DFT results

r2SCAN molecular dynamics predicts that one impact of a neutral 5 eV H atom on WS2 monolayer (incident along the normal, on a line that passes 0.49 Å from S at the top and 1.42 Å from W 1.6 Å below the top, slab at 0 K, depths below the host's highest atom, negative above it) (remark: one trajectory, not a mean) has a distance from the projectile to its nearest atom (at 0.3 fs) of 3.00 Å, a distance from the projectile to its nearest atom (at 2.3 fs) of 2.38 Å, a distance from the projectile to its nearest atom (at 4.3 fs) of 1.77 Å, a distance from the projectile to its nearest atom (at 6.4 fs) of 1.18 Å, a distance from the projectile to its nearest atom (at 7.8 fs) of 0.99 Å and a distance from the projectile to its nearest atom (at 9.2 fs) of 1.25 Å.

r2SCAN molecular dynamics predicts that one impact of a neutral 15 eV Ar atom on Cl-covered GaN(0001), θ = 0.75 per top Ga atom (incident along the normal, aimed at a point 0.1 Å from the highest atom, which is Cl, on a line that passes 0.13 Å from Cl 2.1 Å above the top and 0.40 Å from Ga at the top, slab at 0 K, depths below the host's highest atom, negative above it) (remark: one trajectory, not a mean) has a distance from the projectile to its nearest atom (at 76.6 fs) of 3.27 Å, a distance from the projectile to its nearest atom (at 95.7 fs) of 3.83 Å and a distance from the projectile to its nearest atom (at 115.4 fs) of 4.07 Å.

r2SCAN molecular dynamics gives one impact of a neutral 25 eV Ar atom on a-SiO2 with OH (reconstructed) (incident along the normal, on a line that passes 1.06 Å from O 2.2 Å below the top and 1.50 Å from Si 2.4 Å below the top, slab at 0 K, depths below the host's highest atom, negative above it) (remark: one trajectory, not a mean; a learned potential made the glass) a distance from the projectile to its nearest atom (at 36 fs) of 2.03 Å, a distance from the projectile to its nearest atom (at 46.5 fs) of 1.98 Å, a distance from the projectile to its nearest atom (at 87 fs) of 2.34 Å, a distance from the projectile to its nearest atom (at 147 fs) of 2.32 Å, a distance from the projectile to its nearest atom (at 180 fs) of 2.27 Å and a distance from the projectile to its nearest atom (at 229.5 fs) of 3.86 Å.

r2SCAN molecular dynamics gives one impact of a neutral 50 eV Ar atom on molybdenum (110) with 0.5 monolayer of adsorbed oxygen in threefold hollow sites, forming a (2×1) superstructure (incident along the normal, on a line that passes 0.97 Å from Mo 0.1 Å below the top and 1.70 Å from Mo at the top, slab at 0 K, depths below the host's highest atom, negative above it) (remark: one trajectory, not a mean) a distance from the projectile to its nearest atom (at 23 fs) of 1.48 Å, a distance from the projectile to its nearest atom (at 32.4 fs) of 1.67 Å, a distance from the projectile to its nearest atom (at 60 fs) of 2.38 Å, a distance from the projectile to its nearest atom (at 73.2 fs) of 2.44 Å, a distance from the projectile to its nearest atom (at 86.1 fs) of 2.76 Å and a distance from the projectile to its nearest atom (at 111.7 fs) of 3.47 Å.